compound	symmetry	functional	mixing energy relative to GaP and AlP in the P63mc structure [meV atom⁻¹]
Al2GaP3	Cmc21	DFT (PBEsol)	2.231